According to rev-vdW-DF2, CoMoS2Se2 in Cm, #8 has a theoretical density of 5.748 g/cm³, a nearest-neighbor distance averaged over all atoms of 2.337 Å, an a of 12.09 Å, a cell length b of 3.143 Å, a c lattice constant of 5.800 Å and a β (conventional cell) of 98.87 deg.
According to optB86b-vdW, rock-salt VN in Fm-3m (remark: doubtful: it includes the strain energy of another functional's geometry) has an enthalpy of formation of -1.21 eV atom⁻¹. In experiments on it, the formation enthalpy is -217.3 kJ/mol, or -1.126 eV/atom (B1).
At the PBE0@PBE level, LuSi2TaO8 in I-4m2, #119 shows a computed bandgap energy of 6.30 eV.
According to DFT (PBEsol), AgAl3 in P4/mmm, #123 ((001) biaxial strain, ε = -2%) has a mean atomic volume of 15.8 Å³/atom.